At the rev-vdW-DF2 level, the band of the skeletal bend at CH bonded to two C and Si (mixed with the skeletal bend at CH bonded to two C; the higher in wavenumber of 2 such; one mode per cell) at the reacting site after the step Si-H* + CoCp2 → Si-C5H5* + CoH(C5H5) on H-saturated Si(100)-2×1 (two H per dimer, one on each Si) (in-plane cell area of 1.2 nm²) (remark: the product may have lower forms) shows a harmonic frequency of 817 cm-1.
At the RPBE on rescaled r²SCAN geometries level, an additional H atom in a-Ta₅₀Si₂₀N₃₀ (energetically most favourable site in one cell, with tantalum neighbours 1.88, 1.91 and 1.95 Å away, ZPVE omitted) (remark: not checked against measurements; a learned potential made the glass) shows a solution energy per atom at the energetically most favourable site, relative to H₂(g) of -0.08 eV.
At the PBEsol level, the band of the Si-Si stretch of SiH3 bonded to Si (mixed with the motion of the slab's own bonds; one mode per cell) at the reacting site after the step Si2H6(g) → Si2H5* + H* (at the two atoms of one dimer (bare Si and bare Si)) on clean Si₀.₅Ge₀.₅(001)-2×1 (in-plane cell area of 2.5 nm²) (remark: not checked against measurements; the product may have lower forms; rough, from few k-points) shows an in-plane infrared intensity Ix + Iy per cell of 0.4 km/mol.
According to r²SCAN+rVV10, a slab of Pca2_1 ZrO₂(001) in contact on both sides with the Co face of short-circuited CoSi₂(001) electrodes (8 cation planes thick, fluorite-type CoSi2 strained to fit the film, abrupt single-domain model, polarization counted from cubic fluorite, polarized from bottom to top, with one O moved from the film's outermost layer into the electrode at the bottom interface, one per 53 Å², neutral cell, planes counted from the interface that the polarization points away from) (remark: not checked against measurements) has an average cation charge from Bader analysis in cation layer 1 of 2.53 e, an average cation charge from Bader analysis in cation layer 2 of 2.67 e, an average cation charge from Bader analysis in cation layer 3 of 2.67 e, an average cation charge from Bader analysis in cation layer 4 of 2.67 e, an average cation charge from Bader analysis in cation layer 5 of 2.68 e and an average cation charge from Bader analysis in cation layer 6 of 2.68 e.
At the r²SCAN level, a vacancy on the Ge sublattice (V(Ge)) in hexagonal GeO₂ (net spin moment: 0 μB for charge 0, 1 μB for charge -1, metastable defect configuration for charge 0) (remark: a lower electronic state was found; it has rearranged away from the named sites; one charge is never the lowest (negative U); one vibration describes it poorly; such values missed their lab check) shows a mean number of phonons emitted (Huang–Rhys factor) on relaxing in charge state 0 from the charge -1 geometry of 79, a ħω_eff, charge state q = 0, along the 0/-1 configuration coordinate of 33 meV and a ħω_eff, charge state q = -1, along the 0/-1 configuration coordinate of 53 meV.
At the ωB97M-V/SMD//B3LYP-D4 with no outer waters level, the aqueous conversion of [VO(HPO4)(H2O)4] (distorted octahedral, doublet, ligand bound by 1 phosphoryl O, protonated at phosphoryl O) to [VO(HPO4)(H2O)2] (square pyramidal, doublet, ligand bound by 2 phosphoryl O, protonated at phosphoryl O) (balanced by liquid water; ligand, in any protonation state: phosphate) (remark: not checked against measurements) shows a standard free energy change ΔG° at 25 °C of -5.8 kJ/mol.
According to rev-vdW-DF2, CHOH adsorbed on Ru(10-15) precovered with 1.2 dmbd per nm² (1.69 nm² cell, dmbd: 2,3-dimethylbutadiene) has a total net Bader charge summed over the adsorbate atoms of -0.31 e, a work function shift upon adsorption of 0.08 eV and a top harmonic vibrational frequency of the adsorbed species of 3304 cm-1.
At the HISS level, Zr-site Cu (Cu(Zr)) in baddeleyite (ZrO₂) (total magnetic moment 1 μB for q = -2 and 0 μB for q = -3) (remark: such values missed their lab check) shows an E_rel (q = -2, from the q = -3 geometry) of 1.19 eV, a mean number of phonons emitted (Huang–Rhys factor) on relaxing in charge state -2 from the charge -3 geometry of 26, a ħω_eff, charge state q = -2, along the -2/-3 configuration coordinate of 41 meV, an E_rel (q = -3, from the q = -2 geometry) of 1.21 eV, a mean number of phonons emitted (Huang–Rhys factor) on relaxing in charge state -3 from the charge -2 geometry of 29 and a ħω_eff, charge state q = -3, along the -2/-3 configuration coordinate of 36 meV.